Calculated properties

- ScIrH3 (Cmcm): DFT (r2SCAN) interband imaginary permittivity ε″ at 0.5 eV 2.5, interband imaginary permittivity ε″ at 0.75 eV 2.1, interband imaginary permittivity ε″ at 1 eV 4.6, interband imaginary permittivity ε″ at 1.25 eV 2.9, interband imaginary permittivity ε″ at 1.5 eV 2.2, interband imaginary permittivity ε″ at 2 eV 3.1
- Y5Fe2Ag2 (Cmce): DFT (r2SCAN) average QTAIM charge of Y 1.41 e, average QTAIM charge of Fe -1.86 e, average QTAIM charge of Ag -1.67 e
- K2NaMoF6 (Fm-3m): r2SCAN+U spontaneous magnetization 0.23 T
- PtUSe4 (P2/m): r2SCAN+rVV10 density of states at the Fermi level 0.41 per eV per atom